Zn2GaAsO6 (space group C2/c); DFT-r2SCAN; quadrupole coupling size (Ga): 24.9 MHz; highest NQR line (Ga): 12.5 MHz; field gradient Vzz (As): 3.27 ×10²¹ V/m²; field gradient's asymmetry (As): 0.99; quadrupole coupling size (As): 24.6 MHz; highest NQR line (As): 14.2 MHz
Ba1 Ga3 Ru2 (space group Cmcm, orthorhombic); DFT-r2SCAN; quadrupole coupling size (Ru): 105 MHz; highest NQR line (Ru): 30.7 MHz
HfMn6GaSn5 (space group P-6m2); DFT-r2SCAN; quadrupole coupling size (Mn): 32.8 MHz; highest NQR line (Mn): 9.32 MHz; field gradient Vzz (Ga): -7.35 ×10²¹ V/m²; field gradient's asymmetry (Ga): 0.55; quadrupole coupling size (Ga): 30.4 MHz; highest NQR line (Ga): 16.0 MHz
Cu6Zn2Al (space group C2/m); DFT-r2SCAN; quadrupole coupling size (Al): 1.63 MHz; highest NQR line (Al): 0.484 MHz
NiV2Te2O10 (space group P-1); r2SCAN+U; quadrupole coupling size (V): 6.15 MHz; highest NQR line (V): 1.25 MHz; field gradient Vzz (Te): -47.5 ×10²¹ V/m²; field gradient's asymmetry (Te): 0.29
Eu4 K2 Na2 Nb2 O13 (space group C2/c, monoclinic); DFT-r2SCAN; quadrupole coupling size (Na): 1.82 MHz; highest NQR line (Na): 0.917 MHz; field gradient Vzz (Nb): 9.24 ×10²¹ V/m²; field gradient's asymmetry (Nb): 0.82; quadrupole coupling size (Nb): 71.5 MHz; highest NQR line (Nb): 11.3 MHz
VRuGe (space group P-3m1); DFT-r2SCAN; quadrupole coupling size (Ge): 3.27 MHz; highest NQR line (Ge): 0.544 MHz
K2 O12 Sr1 V4 (space group P4/nbm, tetragonal); DFT-r2SCAN; quadrupole coupling size (Sr): 7.89 MHz; highest NQR line (Sr): 1.32 MHz; field gradient Vzz (V): -4.38 ×10²¹ V/m²; field gradient's asymmetry (V): 0.48; quadrupole coupling size (V): 5.51 MHz; highest NQR line (V): 1.15 MHz
K2 S6 U2 Zr1 (space group C2/m, monoclinic); r2SCAN+rVV10; quadrupole coupling size (Zr): 4.37 MHz; highest NQR line (Zr): 1.25 MHz
DyNi4As2 (space group P42/mnm); DFT-r2SCAN; quadrupole coupling size (As): 52.3 MHz; highest NQR line (As): 28.6 MHz
In1 Nb2 Ni2 (space group P4_2/mnm, tetragonal); DFT-r2SCAN; quadrupole coupling size (In): 200 MHz; highest NQR line (In): 33.3 MHz
Cu2 Nb1 Pd5 (space group I4/mmm, tetragonal); DFT-r2SCAN; quadrupole coupling size (Cu): 2.88 MHz; highest NQR line (Cu): 1.44 MHz
Hf1 N4 Nb1 Y2 (space group P2/m, monoclinic); DFT-r2SCAN; quadrupole coupling size (Nb): 13.6 MHz; highest NQR line (Nb): 2.11 MHz
MgTiTeO6 (space group P-31c); DFT-r2SCAN; quadrupole coupling size (O): 5.90 MHz; highest NQR line (O): 1.69 MHz
TbNiBC (space group P4/nmm); DFT-r2SCAN; quadrupole coupling size (B): 1.60 MHz; highest NQR line (B): 0.801 MHz; field gradient Vzz (C): -1.78 ×10²¹ V/m²; field gradient's asymmetry (C): 0.00
Ac1 Cs1 F6 Mg1 (space group Imma, orthorhombic); DFT-r2SCAN; quadrupole coupling size (Mg): 7.16 MHz; highest NQR line (Mg): 2.15 MHz; field gradient Vzz (Ac): -29.6 ×10²¹ V/m²; field gradient's asymmetry (Ac): 0.68